Simulation summary

r2SCAN0 run on Mg1 O2 Zn1 (space group P3m1, #156), P3m1-ordered, unlike-pair fraction 50% (remark: doubtful: it includes the strain energy of another functional's geometry) finished: configurational energy relative to the ordered P3m1 structure containing 33% unlike pairs = -1.962 meV atom⁻¹
SCAN run on Al1 Ga1 In1 P3 (space group P3m1, #156), P3m1-ordered, unlike-pair fraction 0% (remark: doubtful: it includes the strain energy of another functional's geometry) finished: configurational energy relative to the ordered P3m1 structure containing 33% unlike pairs = -0.763 meV atom⁻¹
DFT (PBEsol) run on Al1 Ga1 N2 (space group P3m1, #156), P3m1-ordered, unlike-pair fraction 17% finished: configurational energy relative to the ordered P3m1 structure containing 33% unlike pairs = -1.345 meV atom⁻¹
PBE+D3(BJ) run on Cd2ZnTe3 (space group P3m1), P3m1 order with 17% unlike pairs (remark: doubtful: it includes the strain energy of another functional's geometry) finished: configurational energy relative to the ordered P3m1 structure containing 33% unlike pairs = 0.214 meV atom⁻¹
WC run on Al1 Ga2 N3 (space group P6_3mc, #186) (remark: doubtful: it includes the strain energy of another functional's geometry) finished: configurational energy relative to the ordered P3m1 structure containing 33% unlike pairs = 0.007 meV atom⁻¹
AM05 run on Mg1 O3 Zn2 (space group P6_3mc, #186) (remark: doubtful: it includes the strain energy of another functional's geometry) finished: configurational energy relative to the ordered P3m1 structure containing 33% unlike pairs = 0.183 meV atom⁻¹
PET-OMat-S (machine-learned potential) run on S2 Se1 Zn3 (space group P3m1, #156), P3m1-ordered, unlike-pair fraction 17% finished: configurational energy relative to the ordered P3m1 structure containing 33% unlike pairs = -0.369 meV atom⁻¹
DFT-LDA run on Ga2PAs (space group P3m1), P3m1 order with 17% unlike pairs finished: configurational energy relative to the ordered P3m1 structure containing 33% unlike pairs = -0.062 meV atom⁻¹
PBEsol+U run on Mg2 O3 Zn1 (space group P3m1, #156), P3m1-ordered, unlike-pair fraction 17% (remark: doubtful: it includes the strain energy of another functional's geometry) finished: configurational energy relative to the ordered P3m1 structure containing 33% unlike pairs = 2.344 meV atom⁻¹